First-principles data

Task: estimate the PBE+D3(BJ) result for 4H-tin(IV) sulfide (+1.6% biaxial strain parallel to (0001), zero out-of-plane strain).
Answer: strain-induced change in total energy 5.478 meV atom⁻¹ and half-trace of the in-plane stress tensor (compression negative) 2.336 GPa

Q: What does PBE+D3(BJ) give for 1T-titanium diselenide (under biaxial strain of -2.4% in the (0001) plane)?
A: The lattice strain Δd/d0 of the (0001) planes is 1.471 %.